Calculated properties

NiTa2 (Fm-3m) (uniaxial strain ∥ [001]: -1.6%) was studied in EAM (force field), where its energy relative to the unstrained cell equals 0.059 meV/atom and its uniaxial stress, positive in tension equals -0.145 GPa.

Within DFT-PBEsol, CoCuSi4 (R-3m) (at p = 2 GPa) is found to have a change in volume of -1.272 %.

Sc2InAlO6 (R3) (R3 atomic arrangement with 54% mixed pairs) was studied in DFT-PBE (remark: doubtful: it includes the strain energy of another functional's geometry), where its energy relative to the R3 order with 46% unlike pairs equals 4.258 meV/atom.

Zn5S2SeTe2 (I-4m2) was studied in DFT-PBE (remark: doubtful), where its mean electronic relative permittivity equals 7.752 and its long-wavelength refractive index (mean over directions) equals 2.784.

Within DFT-r2SCAN, GeSi5 (Cm) (-1.2% (001) biaxial strain) is found to have an energy relative to the unstrained cell of 4.126 meV/atom and a mean in-plane stress, positive in tension of -2.516 GPa.

Within DFT-PBEsol, ordered In0.5Ga0.5N (P4/mmm) is found to have a volume of 11 Å³ per atom.

Within DFT-PBEsol, an atomically thin sheet of Fe2PCl (uniaxial Δa/a0 = +1% at fixed transverse dimensions, with a the shortest lattice vector) is found to have a density of states within about 0.2 eV of the Fermi level of 0.769 states/eV per atom, a spin polarisation near the Fermi level of -9.38 %, a largest spin moment on one atom of 2.097 μB, an energy relative to the unstrained cell of -0.217 meV/atom and a uniaxial stress, positive in tension of 0.129 N/m.

Within DFT (LDA), Ga3PAs2 (Cc) (+0.75% (010) biaxial strain) is found to have a hole mass (harmonic mean over directions) of 0.117 m_e, an energy relative to the unstrained cell of 1.246 meV/atom and a mean in-plane stress, positive in tension of 1.263 GPa.